We ran PET-MAD-S 1.6 (machine-learned potential) on the neutral point defect Ge_i in Ge4LaRh2Y [No. 12] (32-atom cell, from the pure elements) and found that its formation energy E_f is 1.0 eV.
We ran DFT-LDA on a neutral Ni-on-Pt antisite in ZrPtNi4 [F-43m] (24-atom cell, from the pure elements) (remark: doubtful: it includes the strain energy of another functional's geometry) and found that its formation energy E_f is 1.3 eV.
When a neutral Pt vacancy (site 3 of 4) in Pt9InSn2 [P4/mmm] (24-atom cell, from the pure elements) is calculated with HSE (remark: doubtful: it includes the strain energy of another functional's geometry), the formation energy E_f is 1.5 eV.
We ran PET-MAD-S 1.6 (machine-learned potential) on the neutral point defect Pt_Al (site 2 of 2) in Al3NbPt12 [No. 123] (32-atom cell, from the pure elements) and found that its formation energy E_f is 2.9 eV.
We ran r²SCAN on a neutral H interstitial in SrGeP2O8 [C2/c] (48-atom cell, from the pure elements) and found that its formation energy E_f is 2.3 eV.
We ran OFR2 on the neutral point defect C_i in C5Ta2Ti2W [No. 160] (40-atom cell, from the pure elements) (remark: doubtful: it includes the strain energy of another functional's geometry) and found that its formation energy E_f is 5.0 eV.
We ran r²SCAN on the neutral point defect C_Si (site 1 of 7) in C2Ge3Si7 [No. 156] (48-atom cell, from the pure elements) and found that its formation energy E_f is 1.0 eV.
When the neutral point defect In_i in AlGa2InS6 [No. 15] (40-atom cell, from the pure elements) is calculated with SG4 (remark: doubtful: it includes the strain energy of another functional's geometry), the formation energy E_f is 1.7 eV.
We ran GGA-PBEsol on the neutral point defect V_C (site 4 of 6) in C6Hf4NbTi [No. 156] (48-atom cell, from the pure elements) and found that its formation energy E_f is 1.1 eV.
We ran optB88-vdW on the neutral point defect Se_Sn (site 2 of 2) in Se10Sn2TaTi2 [No. 156] (45-atom cell, from the pure elements) (remark: doubtful: it includes the strain energy of another functional's geometry) and found that its formation energy E_f is 0.9 eV.
When the neutral point defect V_Ca (5-fold site) in Ca5Ge3 [No. 140] (32-atom cell, Ge-rich) is calculated with DFT-LDA (remark: doubtful: it includes the strain energy of another functional's geometry), the formation energy E_f is 1.4 eV.
We ran r²SCAN on a neutral C interstitial in TiCuAl6 [Cmmm] (32-atom cell, from the pure elements) and found that its formation energy E_f is 1.8 eV.